DFT results

We ran BLYP on ordered NiGe₀.₅Si₀.₅(0 1 0) surface [#26] (11.2 Å slab) and found that its work function φ is 3.84 eV.